When La on Hf's site next to interstitial Cu in monoclinic HfO2 (space group P21/c) (charge -1, spin 1/2, about C1 symmetry, nucleus: Hf with 7 O at 2.10 to 2.26 Å and 1 Cu at 2.69 Å, 2.69 Å from the atom with the most spin) is calculated with DD-PBE0 on HSE06 geometries (remark: hardly checked against measurements for such a metal; this charge is never the stable one; the orbital term is left out, and may be large; the isotropic part lacks core polarization), the A_iso(¹⁷⁷Hf) is -0.43 MHz and the ¹⁷⁷Hf dipolar HFC A_dip (A∥ = A_iso + 2A_dip) is 3.93 MHz.

We ran hybrid DFT (HSE06) on S on O's site in HfZrO4 (space group Pc) (polar orthorhombic phase, Hf and Zr in alternate (001) planes, charge -1, spin 1/2, on the O site with 1 Hf and 2 Zr at a mean 2.11 Å, about C1 symmetry, nucleus: Hf with 7 O at 2.03 to 2.27 Å, 3.42 Å from the atom with the most spin) (remark: hardly checked against measurements for such a metal; the isotropic part lacks core polarization) and found that its A_iso(¹⁷⁷Hf) is 7.72 MHz and its ¹⁷⁷Hf dipolar HFC A_dip (A∥ = A_iso + 2A_dip) is -0.38 MHz.